DFT results

1. Gd5As2O10I (C2/m): DFT (r2SCAN) mean phonon frequency (Gd) 132 cm-1, mean phonon frequency (As) 246 cm-1, mean phonon frequency (O) 395 cm-1, mean phonon frequency (I) 88 cm-1